Simulation summary

| compound | space group | method | result |
|---|---|---|---|
| monoclinic In1 O2 W1 | C2/m, No. 12 | r²SCAN+U | formation energy -1.3 eV atom⁻¹ |
| tetragonal In3 Pt4 Si1 Y2 | P-4m2, No. 115 | r2SCAN meta-GGA | formation energy -0.8 eV atom⁻¹ |
| orthorhombic Li5 Pd6 Sc1 | Cmmm, No. 65 | r2SCAN meta-GGA | electric field gradient Vzz at Sc 0.30 ×10²¹ V/m²; Sc quadrupolar asymmetry parameter ηQ 0.28; absolute value of the nuclear quadrupole coupling constant of scandium 1.59 MHz; highest NQR transition frequency for Sc 0.337 MHz |
| Sr8PtAgAu2 | P2/m | r2SCAN meta-GGA | average partial charge on strontium by Bader partitioning 1.15 e; average partial charge on platinum by Bader partitioning -2.54 e; average partial charge on silver by Bader partitioning -2.04 e; average partial charge on gold by Bader partitioning -2.30 e |
| tetragonal Pd8 Si1 | I4/mmm, No. 139 | r2SCAN meta-GGA | Pd 4d projected DOS at the Fermi level (states/eV per Pd atom) 1.13; Si 3p projected DOS at the Fermi level (states/eV per Si atom) 0.21 |
| triclinic Br12 C1 Ti6 | P-1, No. 2 | r²SCAN+U+rVV10 shifted to the HSE06 gap | zero-frequency electronic refractive index 2.45; clamped-ion dielectric permittivity ε(∞) 6.00; n at 589 nm 2.90; static electronic birefringence 0.159; birefringence (λ = 589 nm) 0.469; E_onset (direct absorption, α = 1/μm) 1.75 eV |
| tetragonal Fe5 Ni1 Rh2 | I4/mmm, No. 139 | r2SCAN meta-GGA | atomic volume 13 Å³ per atom |
| monoclinic K3 Po2 | C2/c, No. 15 | r²SCAN+rVV10 | avg. Bader vol. (K) 24.0 Å³; avg. Bader vol. (Po) 62.6 Å³ |
| monoclinic C4H12Cl2PdS2 | P2_1/c, No. 14 | HSE06 hybrid DFT | calculated Eg 3.6 eV |
| CsCoNpSe3 | Cmcm | r²SCAN+rVV10 | electric field gradient Vzz at Cs 6.18 ×10²¹ V/m²; Cs quadrupolar asymmetry parameter ηQ 0.68; absolute value of the nuclear quadrupole coupling constant of cesium 0.513 MHz; highest NQR transition frequency for Cs 0.104 MHz; electric field gradient Vzz at Co 2.52 ×10²¹ V/m²; Co quadrupolar asymmetry parameter ηQ 0.62 |
| monoclinic Pd1 S2 | C2/m, No. 12 | r²SCAN+rVV10 shifted to the HSE06 gap | calculated absorption onset relative to the band gap 0.25 eV; E_onset (direct absorption, α = 10/μm) 1.55 eV; direct optical absorption coefficient α at λ = 589 nm 47 per μm; ideal solar cell efficiency for a 0.5 μm thick absorber with direct absorption only 22.9 % |
| monoclinic Ag1 Bi1 O2 | C2/m, No. 12 | r2SCAN meta-GGA | single-crystal elastic constant C44 10.5 GPa; single-crystal elastic constant C55 13.3 GPa; single-crystal elastic constant C66 5.1 GPa; single-crystal elastic constant C15 10.7 GPa; single-crystal elastic constant C25 5.0 GPa; single-crystal elastic constant C35 -1.7 GPa |
| triclinic Co1 Cu2 O24 P6 Ti3 | P1, No. 1 | HSE06 hybrid DFT | largest sphere-integrated Co moment magnitude 2.60 Bohr magnetons; largest sphere-integrated Cu moment magnitude 0.82 Bohr magnetons |
| triclinic As1 O2 | P-1, No. 2 | r²SCAN+rVV10 | number of 4s electrons per arsenic atom in filled states 1.0; occupied As 4s band centre relative to the VBM -7.82 eV; number of 4p electrons per arsenic atom in filled states 1.4; occupied As 4p band centre relative to the VBM -4.70 eV; number of 2p electrons per oxygen atom in filled states 4.9; occupied O 2p band centre relative to the VBM -3.14 eV |
| tetragonal F4 Li2 Mn1 | P4_322, No. 95 | r²SCAN+U | formation energy -3.0 eV atom⁻¹ |
| CaEu2(BO3)2 | C2/m | r2SCAN meta-GGA | net magnetization 1.3 μ_B/atom |
| rhombohedral B1 Be2 F1 O3 | R-3c, No. 167 | r2SCAN meta-GGA | bulk modulus K 132 GPa |
| Ag6Zn5In | Cmmm | r2SCAN meta-GGA | calculated Eg 0.0 eV |
| orthorhombic Ba2 Ni1 Rh1 Sn4 | Amm2, No. 38 | r2SCAN meta-GGA | bulk resistivity times mean free path along the axis where the product is largest 31.6 ×10⁻¹⁶ Ω m² |
| Sr2Mg5As3N2 | I4/mmm | r2SCAN meta-GGA | formation energy -1.0 eV atom⁻¹ |
| orthorhombic Mg1 Ru4 Ta3 | Pmmm, No. 47 | r2SCAN meta-GGA | single-crystal elastic constant C11 376 GPa; single-crystal elastic constant C12 173 GPa; single-crystal elastic constant C13 177 GPa; single-crystal elastic constant C22 360 GPa; single-crystal elastic constant C23 159 GPa; single-crystal elastic constant C33 383 GPa |
| orthorhombic Ga1 S1 Sb1 | Cmc2_1, No. 36 | r²SCAN+rVV10 | shortest Ga–S bond length 2.29 Å; shortest Ga–Sb bond length 2.63 Å |
| ZnSe2O5 | Pbcn | r2SCAN meta-GGA | band gap Eg neglecting spin-orbit coupling (r2SCAN) 3.51 eV |
| Ca2CoC | I-42d | HSE06 hybrid DFT | calculated minimum direct energy gap 0.47 eV |